{"formula": "(11-20) rhombohedral Mg2SSe surface", "sg": "No. 160", "case": "t_film = 4.1 Å", "xc": "r2SCAN", "valence band maximum below the vacuum level [eV]": 6.36}
{"formula": "MgTa2O6", "sg": "P42/mnm", "case": "(001) surface, 13.8 Å film", "xc": "LDA", "valence band maximum below the vacuum level [eV]": 7.56}
{"formula": "monoclinic Zn2GeP2Cl2", "sg": "No. 5", "case": "two-dimensional crystal, thickness of 2 layers", "xc": "PBEsol+D3(BJ)", "remark": "doubtful", "valence band maximum below the vacuum level [eV]": 4.12}
{"formula": "(100) orthorhombic bismuth selenide surface", "sg": "No. 62", "case": "t_film = 5.8 Å", "xc": "HSE06@PBE", "valence band maximum below the vacuum level [eV]": 5.75}
{"formula": "orthorhombic ZnSiN2", "sg": "Pna21", "case": "(100) surface, 5.2 Å film", "xc": "HSE06@PBE", "valence band maximum below the vacuum level [eV]": 6.53}
{"formula": "(100) orthorhombic Pb3Se2Te surface", "sg": "No. 71", "case": "t_film = 8.9 Å", "xc": "PW91", "valence band maximum below the vacuum level [eV]": 4.48}
{"formula": "(0001) β-silicon nitride surface", "case": "t_film = 7.3 Å", "xc": "PBE+D3(BJ)", "valence band maximum below the vacuum level [eV]": 5.90}
{"formula": "carbon", "case": "substitutional phosphorus atom in a sheet, sublattice concentration 1/32", "xc": "PBEsol", "valence band maximum below the vacuum level [eV]": 4.44}
{"formula": "(010) monoclinic Cd3ZnSSe3 surface", "sg": "No. 8", "case": "t_film = 10.4 Å", "xc": "HSE06", "valence band maximum below the vacuum level [eV]": 6.37}
{"formula": "(001) monoclinic FeNiSi2 surface", "sg": "No. 4", "case": "t_film = 4.5 Å", "xc": "PBE", "remark": "doubtful", "valence band maximum below the vacuum level [eV]": 4.87}
{"formula": "triclinic MoTe4Br", "sg": "No. 2", "case": "two-dimensional crystal, 1-layer", "xc": "rVV10", "valence band maximum below the vacuum level [eV]": 5.33}
{"formula": "(010) monoclinic zinc tungstate surface", "case": "t_film = 17.5 Å", "xc": "PBE", "valence band maximum below the vacuum level [eV]": 7.19}